DFT-r2SCAN predicts that an ordered alloy with Sc on 1 of 4 Ga sites in GaN (P63mc) (wurtzite structure, neutral Ga3ScN4 cell of symmetry P3m1, Sc fills whole (0001) planes, in shear on (10-10) along [-12-10], other stresses relaxed) (remark: a metastable form, as the cell has a lower one with no load) has a true shear stress at a shear strain of 21% of 13.6 GPa, a true shear stress at a shear strain of 23.1% of 13.7 GPa, a true shear stress at a shear strain of 24.5% of 13.7 GPa, a true shear stress at a shear strain of 26.2% of 13.4 GPa and a true shear stress at a shear strain of 28% of 13.0 GPa.